the RuO₂/o-Hf₀.₅Zr₀.₅O₂/RuO₂ stack in short circuit ((001)-oriented Pca2_1 film, O-terminated (100) electrodes) (8 cation planes thick, ordered alloy, rutile RuO2 strained to fit the film, abrupt single-domain model, polarization counted from cubic fluorite, with 1 O added for each outermost cation at its top interface, polarized away from the top interface) was studied in spin-polarized r²SCAN+rVV10 on geometries relaxed without spin (remark: not checked against measurements; an energy is sensitive to spin; the reference film became distorted at an interface; includes any change in the interface's reconstruction), where its uncorrected reaction energy for adding oxygen to the stoichiometric interface from O₂ at 0 K equals 0.62 eV per O added.
Within LDA on r²SCAN+rVV10 geometries, a shorted capacitor of polar (Pca21) HfO2 (001) between Ti-ended TiN(111) electrodes (8 cation planes thick, rock-salt TiN strained to fit the film, abrupt single-domain model, polarization counted from cubic fluorite, with 1/2 O added for each outermost cation at its top interface, polarized away from the top interface) (remark: not checked against measurements; includes any change in the interface's reconstruction) is found to have an uncorrected reaction energy for adding oxygen to the stoichiometric interface from O₂ at 0 K of -5.93 eV per O added.